(101) surface of α-cristobalite SiO2 with 4.9 NH2 groups per nm², band of the skeletal bend at N bonded to two C and Hf (mixed with the skeletal bend at Hf bonded to five N; the lower in wavenumber of 2 such; one mode per cell) at the reacting site after the step N-H* + Hf(NEtMe)4 → N-Hf(NEtMe)3* + HNEtMe, 1.6 nm² supercell by DFT (PBEsol) (remark: not checked against measurements; one of several forms of this termination; the product may have lower forms; less sure, as it couples to atoms that were held) -> per-cell infrared absorption intensity for light polarized normal to the surface 7.9 km/mol
otherwise H-terminated Si(110), band of the umbrella of SiH3 bonded to Si (one mode per cell) at the reacting site after the step SiH4(g) → SiH3* + H* (at two bonded surface atoms (bare Si and bare Si)), 1.3 nm² supercell by DFT (PBEsol) (remark: not checked against measurements; the product may have lower forms; rough, from few k-points) -> IR band intensity per simulation cell (sum over both field directions parallel to the surface) 150 km/mol
β-Si3N4(0001) with surface densities of 6.0 nm⁻² for NH2 and 6.0 nm⁻² for NH, band of the bend of CH bonded to two C and Hf (mixed with the C-C stretch of CH bonded to two C and Hf; the 2nd highest in wavenumber of 5 such; 2 modes per cell) at the reacting site after the step N-H* + HfCp(NMe2)3 → N-Hf(C5H5)(NMe2)2* + HNMe2, 1.5 nm² supercell by DFT (PBEsol) (remark: not checked against measurements; the product may have lower forms) -> per-cell infrared absorption intensity for light polarized normal to the surface 0.1 km/mol
OH/H2O-terminated GaN(0001) (3:1 ratio, all surface Ga atoms capped), band of the torsion of OH2 bonded to Ga (mixed with the bend of OH bonded to Ga; the highest in wavenumber of 3 such; one mode per cell), 1.0 nm² supercell by r2SCAN+rVV10 (remark: not checked against measurements; the slab has an unscreened polarization field) -> per-cell infrared absorption intensity for light polarized normal to the surface 0.0 km/mol
Ge(100)-(2×1) with the dangling bond of each dimer atom saturated by H, band of the antisymmetric C-H stretch of CH3 bonded to N (the higher in wavenumber of 2 such; 3 modes per cell) at the reacting site after the step Ge-H* + Hf(NMe2)4 → Ge-Hf(NMe2)3* + HNMe2, 1.3 nm² supercell by r2SCAN+rVV10 (remark: not checked against measurements; this method's intensities are noisy on Si and Ge, and weak ones by twofold or more; the product may have lower forms) -> per-cell infrared absorption intensity for light polarized normal to the surface 8.1 km/mol
hydroxylated α-Al2O3(0001), with 15.3 bridging OH per nm², band of the bend of CH bonded to two C and Hf (the 5th highest in wavenumber of 8 such; 2 modes per cell) at the reacting site after the step O-H* + Hf(MeCp)2Me(OMe) → O-Hf(MeCp)2(OMe)* + CH4, 1.4 nm² cell by DFT (PBEsol) (remark: not checked against measurements; the product may have lower forms) -> per-cell infrared absorption intensity for light polarized normal to the surface 1.7 km/mol
bare monoclinic HfO2(-111), band of the Mo-O stretch of O bonded to two Hf and Mo (one mode per cell) at the reacting site after the step MoO2Cl2 → MoO2Cl* + Cl*, 1.3 nm² cell by r2SCAN+rVV10 (remark: not checked against measurements; the product may have lower forms) -> per-cell infrared absorption intensity for light polarized normal to the surface 42 km/mol